Calculated properties

According to PET-OMAD-S (machine-learned potential), neutral antisite gold on the hafnium sublattice (Au(Hf)) (next to 2 Ag, 9 Al, 1 Au and 4 Hf) in Hf-Au-Ag-Al compound Hf4AuAgAl6 [C2/m] (36-atom host supercell, chemical potentials taken from the elemental phases) has a defect formation energy of 0.81 eV. At the DFT (PBEsol) level, neutral antisite silicon on the tin sublattice (Si(Sn)) in Mg2N4SiSn [I-4] (40-atom host supercell, chemical potentials taken from the elemental phases) (remark: doubtful: it includes the strain energy of another functional's geometry) shows a defect formation energy of -2.54 eV. At the SevenNet-0 (machine-learned potential) level, a neutral oxygen-site vacancy (V(O)) (site 1 of 4) in calcium zirconium niobium oxide CaZrNb2O8 [C2] (24-atom host supercell, chemical potentials taken from the elemental phases) shows a defect formation energy of 5.41 eV. At the r²SCAN+SOC level, neutral antisite hafnium on the zirconium sublattice (Hf(Zr)) in hafnium zirconium titanium nitride HfZr2Ti2N5 [C2/m] (30-atom host supercell, chemical potentials taken from the elemental phases) (remark: doubtful: it includes the strain energy of another functional's geometry) shows a defect formation energy of 0.01 eV. According to DFT (PBEsol), a neutral Al vacancy in B2 NiAl [Pm-3m] (32-atom cell, Ni-rich) has a defect formation energy of 1.42 eV. According to AM05, a neutral Y interstitial in NaLiY2Se4 [C2/m] (32-atom cell, from the pure elements) (remark: doubtful: it includes the strain energy of another functional's geometry) has a defect formation energy of -0.09 eV. At the r2SCAN meta-GGA level, a neutral thorium-site vacancy (V(Th)) in CFe2SiTh [Cmcm] (30-atom host supercell, chemical potentials taken from the elemental phases) (remark: doubtful: it includes the strain energy of another functional's geometry) shows a defect formation energy of 3.46 eV. According to MACE-MPA-0 (machine-learned potential), neutral antisite iron on the manganese sublattice (Fe(Mn)) in Fe-Mn compound FeMn [Pm-3m] (iron-rich, 32 atoms/cell) has a defect formation energy of 0.15 eV. According to DFT (PBE), a neutral Se-on-S antisite in Hf3SSe5 [P3m1] (36-atom cell, from the pure elements) (remark: doubtful: it includes the strain energy of another functional's geometry) has a defect formation energy of 0.44 eV. According to MACE-MPA-0 (machine-learned potential), a neutral N vacancy (site 1 of 2) in beta-Si3N4 [P63/m] (28-atom cell, Si-rich) has a defect formation energy of 2.53 eV. At the r2SCAN meta-GGA level, a neutral N vacancy (next to 4 Al and 2 Sc) in Sc4InAl3N8 [C2/m] (48-atom cell, from the pure elements) shows a defect formation energy of 4.09 eV. According to DFT (PBEsol), a neutral Ga vacancy (site 3 of 3) in Ga5AlSb6 [P2] (24-atom cell, from the pure elements) has a defect formation energy of 2.05 eV. According to rev-vdW-DF2, a neutral sulfur-site vacancy (V(S)) (next to 2 Pt and 1 Sn) in tin platinum sulfide SnPtS4 [P2/m] (-2.25% biaxial strain in the (001) plane ({10-10} of the parent hexagonal lattice), 24-atom supercell, relative to the pure elements) has a defect formation energy of 2.04 eV. At the PET-OMAD-S (machine-learned potential) level, neutral antisite arsenic on the aluminum sublattice (As(Al)) in AlAsPSc [Pmn2_1] (32-atom host supercell, chemical potentials taken from the elemental phases) shows a defect formation energy of 1.40 eV. At the r²SCAN+rVV10 level, a neutral Te interstitial in GeBi4Te7 [P-3m1] (36-atom cell, from the pure elements) (remark: doubtful) shows a defect formation energy of 1.75 eV. According to PBE+D3(BJ), neutral antisite tellurium on the antimony sublattice (Te(Sb)) (site 1 of 4) in Sb2SeTe2 [P1] (30-atom host supercell, chemical potentials taken from the elemental phases) has a defect formation energy of 0.95 eV.